Computed values

- Eu2AuGe3 in Fmmm: r2SCAN+U Weiss temperature θ_W -17 K
- Hf2Ni5Ir in Pbam, 193Ir Mössbauer spectrum: DFT (r2SCAN) electric quadrupole splitting at the iridium nucleus -2.36 mm/s, main component V_zz of the EFG tensor at Ir -15.1 ×10²¹ V/m², Ir quadrupolar asymmetry parameter η_Q 0.27
- Ba2CaZn2 in P4/mbm: DFT (r2SCAN) closest Ba–Zn contact distance 3.47 Å, closest Ca–Zn contact distance 3.55 Å
- LaAgTiO4 in P4/nmm: r2SCAN with spin–orbit coupling equilibrium electron-hole pair density of the undoped crystal at 900 K 1.9e+15 per cm³
- Sr2FeIr2 in Immm: DFT (r2SCAN) main component V_zz of the EFG tensor at Ir -22.0 ×10²¹ V/m², Ir quadrupolar asymmetry parameter η_Q 0.72, modulus of the iridium nuclear quadrupole coupling e²Qq/h 433 MHz, maximum iridium nuclear quadrupole resonance (NQR) frequency 235 MHz
- Sr2AuZn7 in P-4m2: DFT (r2SCAN) main component V_zz of the EFG tensor at Au 10.8 ×10²¹ V/m², Au quadrupolar asymmetry parameter η_Q 0.00
- CeCuSn in P6_3/mmc: DFT (r2SCAN) CIELAB lightness L* 73, a* value 0.00, color parameter b* 10, chroma (C*_ab) 10
- NaCuTiS3 in Pnma, Mg on Cu's site: DD-RSH-CAM (remark: further charges may be stable) (+1/0) thermodynamic transition level above the valence band edge 0.64 eV, (+1/0) thermodynamic transition level below the conduction band edge 0.59 eV